Computed values

V [Im-3m]
functional: r2SCAN
formation energy: 0.0 eV/atom

PbSc3N2 [P63/mmc]
functional: PBEsol
formation energy: -1.6 eV/atom